First-principles data

Compound & Symmetry & Case & Theory & Remark & Result \\
\hline
InP & F-43m, No. 216 & Shockley partial with its Burgers vector at 30° to the dislocation line, Burgers vector 1/6⟨112⟩, line along ⟨110⟩, glide plane (111), core structure: glide set, unreconstructed, dipole array with cores 20 Å apart & r²SCAN & not checked against measurements & (ΔV/V_bulk)_min of the atomic Voronoi cells at the P core -4.1 %; max[(V_Voronoi − V_bulk)/V_bulk] over atoms at the P core 3.5 % \\
NiCl2(10-14) & - & reaction Ni(py)* + 2 Cl* → Ni vacancy + NiCl2(py)(g) (py = pyridine) at a top Ni atom (originally bonded to 5 Cl), 1.44 nm² cell & HSE06-D3(BJ)//r²SCAN+rVV10 & not checked against measurements & energy change on desorption of the etch product 3.21 eV \\
a-InGaZnO (In:Ga:Zn = 1:3:2) & - & O atom (bonded to 2 In, 1 Ga and 1 Zn at 1.83 to 2.32 Å), non-defective cell, melt-quench realization 3 & HSE06 on r²SCAN geometries & such values missed their lab check; a learned potential made the glass; the sign means little, as η is near 1 & nuclear quadrupole coupling constant C_Q of ¹⁷O 3.82 MHz \\
zinc blende AlN doped with 25% In on the cation sites & - & relaxed lattice parameters and positions (zero stress), one Al36In12N48 SQS, no configurational averaging & HSE06 on r²SCAN+rVV10 geometries & not checked against measurements & valence band edge relative to the wurtzite VBM, with levels aligned at the anions 0.02 eV; CBM offset from the wurtzite phase with alignment at the anions -0.20 eV \\